DFT results

1. decomposition of adsorbed C2H5 to adsorbed CH3 and adsorbed CH2 on the Rh(111) surface: harmonic transition-state theory on rev-vdW-DF2 (remark: this method missed its lab check on barriers) log10 k_fwd (s⁻¹) at 200 °C 3.4, log10 k_fwd (s⁻¹) at 300 °C 5.0, log10 k_fwd (s⁻¹) at 400 °C 6.2, log10(k_rev/s⁻¹) at 300 °C, per site at unit coverages 4.5
2. reaction Ru(cyclo[CH2CHCHCHCHCH])(PhEt)* → Ru(PhEt)* + cyclo[CH2CHCHCHCHCH]* on Ru(10-15), PhEt: ethylbenzene: harmonic transition-state theory on RPBE//rev-vdW-DF2 (remark: the barrier may be far too high, as the path may not begin at the reactant's lowest pose; no saddle, as the path falls straight to the products) log10 k_fwd (s⁻¹) at 200 °C 9.8, log10 k_fwd (s⁻¹) at 300 °C 10.4, log10 k_fwd (s⁻¹) at 400 °C 10.8, log10(k_rev/s⁻¹) at 300 °C, per site at unit coverages -0.4
3. splitting of surface-bound BN into adsorbed boron and nitrogen atoms on Al-terminated RuAl(100): harmonic transition-state theory on optB88-vdW//rev-vdW-DF2 (remark: the same calculation in rev-vdW-DF2 missed its lab check on barriers) log10 k_fwd (s⁻¹) at 200 °C -11.4, log10 k_fwd (s⁻¹) at 300 °C -7.3, log10 k_fwd (s⁻¹) at 400 °C -4.3, log10(k_rev/s⁻¹) at 300 °C, per site at unit coverages 5.4
4. SiH2N(C(CH3)(NCH(CH3)2))(CH(CH3)2)* → iPr-amd* + SiH2* on the Si-terminated NiSi2(111) surface, iPr-amd: N,N'-diisopropylacetamidinate: harmonic transition-state theory on RPBE//rev-vdW-DF2 log10 k_fwd (s⁻¹) at 200 °C 7.5, log10 k_fwd (s⁻¹) at 300 °C 8.6, log10 k_fwd (s⁻¹) at 400 °C 9.4, log10(k_rev/s⁻¹) at 300 °C, per site at unit coverages 7.0
5. dissociation of adsorbed TiI4 into adsorbed TiI3 and I on the Si-terminated (111) surface of C54-phase TiSi2 with 8.8 preadsorbed Si atoms per nm², 1.36 nm² cell: harmonic transition-state theory on r²SCAN+rVV10//rev-vdW-DF2 (remark: the same calculation in rev-vdW-DF2 missed its lab check on clean surfaces' barriers; may be too fast, as any rise to the separated fragments isn't counted) log10 k_fwd (s⁻¹) at 200 °C 10.9, log10 k_fwd (s⁻¹) at 300 °C 11.1, log10 k_fwd (s⁻¹) at 400 °C 11.3, log10 of the reactive uptake coefficient per gas-surface collision at T = 300 °C 0.0
6. Rh(CH2CHCH2)2_ad → Rh(CH2CHCH2)(CH2CCH2)_ad + H_ad on RhSi(011) (MnP-type, Si-terminated, axes b < a < c): harmonic transition-state theory on r²SCAN+rVV10//rev-vdW-DF2 (remark: the same calculation in rev-vdW-DF2 missed its lab check on barriers; the barrier may be too low, as DFT didn't follow the whole path) log10 k_fwd (s⁻¹) at 200 °C 2.5, log10 k_fwd (s⁻¹) at 300 °C 4.4, log10 k_fwd (s⁻¹) at 400 °C 5.8, log10(k_rev/s⁻¹) at 300 °C, per site at unit coverages 2.3
7. reaction MoH2Cp2* + H* → MoHCp2* + H2* on Mo(110) precovered with 4.6 H per nm², 1.75 nm² cell: harmonic transition-state theory on r²SCAN+rVV10//rev-vdW-DF2 (remark: the same calculation in rev-vdW-DF2 missed its lab check on clean surfaces' barriers; only an estimate, as no saddle converged; may be too fast, as any rise to the separated fragments isn't counted) log10 of the forward reaction rate per site in s⁻¹ at unit coverages and 200 °C -14.1, log10 of the forward reaction rate per site in s⁻¹ at unit coverages and 300 °C -9.3, log10 of the forward reaction rate per site in s⁻¹ at unit coverages and 400 °C -6.0
8. H abstraction from adsorbed AlH2(N(CH3)2), giving AlH(N(CH3)2)* + H*, on W(110): harmonic transition-state theory on rev-vdW-DF2 (remark: this method missed its lab check on barriers) log10 k_fwd (s⁻¹) at 200 °C 12.7, log10 k_fwd (s⁻¹) at 300 °C 12.7, log10 k_fwd (s⁻¹) at 400 °C 12.8, log10(k_rev/s⁻¹) at 300 °C, per site at unit coverages 10.9, log10 of the reactive uptake coefficient per gas-surface collision at T = 300 °C 0.0